formula, space group, theory, result
triclinic ordered BaSi₀.₂₅Ge₀.₇₅O₃, No. 1, PBEsol, mean separation ⟨d⟩ between germanium and its 4 closest neighbors 1.773 Å
K4SiGeAs4, I222, HSE06, mean separation ⟨d⟩ between germanium and its 4 closest neighbors 2.453 Å
triclinic ordered Si₀.₆₂₅Ge₀.₃₇₅, No. 1, r2SCAN, mean separation ⟨d⟩ between germanium and its 4 closest neighbors 2.434 Å
triclinic ordered Si₀.₂₅Ge₀.₇₅SSe, No. 1, r²SCAN+D3(BJ), mean separation ⟨d⟩ between germanium and its 4 closest neighbors 2.296 Å
triclinic ordered Si₀.₇₅Ge₀.₂₅O₂, No. 1, HSE06, mean separation ⟨d⟩ between germanium and its 4 closest neighbors 1.727 Å
monoclinic Si₆CSn₃Ge₂, No. 5, r2SCAN, mean separation ⟨d⟩ between germanium and its 4 closest neighbors 2.467 Å; mean separation ⟨d⟩ between tin and its 4 closest neighbors 2.555 Å